Calculated properties

Formula; Symmetry; Method; Remark; Energy of mixing from HgSe and HgTe in the R3m structure [meV/atom]
Hg6Te5Se; Pm; hybrid DFT (HSE06); doubtful: it includes the strain energy of another functional's geometry; 6.014